DFT results

CdZn₃Se₂Te₂ (Cm, #8), (010) face, 6.3 Å thin film | r2SCAN | electron affinity χ 3.48 eV
KHSe₃ (P-1, #2), (100) face, 18.9 Å thin film | LDA | electron affinity χ 4.11 eV
Hf₂SnS₄Se₂ (Cm, #8), 2D sheet, 2 ML | WC (remark: doubtful) | electron affinity χ 5.41 eV
Rb2CaZn2Se4 (C2/m), (010) surface, 4.1 Å film | LDA | electron affinity χ 2.53 eV
RbKSb₂S₄ (C2, #5), (100) face, 15.2 Å thin film | AM05 | electron affinity χ 2.45 eV
silver aluminium telluride (Pmn2₁, #31), (110) face, 7.9 Å thin film | HSE06 | electron affinity χ 3.78 eV
uranyl difluoride, 2D sheet | SOGGA | electron affinity χ 6.47 eV
silver metaborate (I-42d, #122), (110) face, 11.5 Å thin film | TASK | electron affinity χ 3.07 eV
zirconium trisulfide (P2₁/m, #11), 2D sheet, 2 ML | HISS | electron affinity χ 4.61 eV
ordered Rb₀.₅Li₀.₅Cl (P4/nmm, #129), (100) face, 7.1 Å thin film | HSE12s | electron affinity χ 1.34 eV
Bi₂S₂Te (R-3m, #166), 2D sheet, 2 ML | optB86b-vdW | electron affinity χ 5.03 eV
Bi₂S₂Se (Immm, #71), (100) face, 12.2 Å thin film | PBEsol | electron affinity χ 4.02 eV